{"formula": "Sc4In3Sn", "sg": "#25", "xc": "DFT (r2SCAN)", "imaginary part of the interband dielectric function at 0.5 eV": 43, "imaginary part of the interband dielectric function at 0.75 eV": 24, "imaginary part of the interband dielectric function at 1 eV": 22, "imaginary part of the interband dielectric function at 1.25 eV": 17, "imaginary part of the interband dielectric function at 1.5 eV": 17, "imaginary part of the interband dielectric function at 2 eV": 15}
{"formula": "Mg6CuAu5", "sg": "#65", "xc": "DFT (r2SCAN)", "n(Cu 3d) per atom summed over filled states": 9.9, "occupied Cu 3d band centre relative to E_F [eV]": -2.97, "n(Au 5d) per atom summed over filled states": 9.8, "occupied Au 5d band centre relative to E_F [eV]": -5.14}